First-principles data

BiSSbTe2, sheet, two layers, turned 180°, Te over Sb by PBE+D3(BJ) (remark: doubtful) -> VBM depth below vacuum 4.93 eV
WSe2 (tungsten selenide), sheet, two layers, turned 180°, Se over Se by rev-vdW-DF2 -> VBM depth below vacuum 5.32 eV
Bi2Se2Te, sheet by r²SCAN -> VBM depth below vacuum 6.16 eV
GeSb2Se4, sheet by MS2 (remark: doubtful) -> VBM depth below vacuum 4.92 eV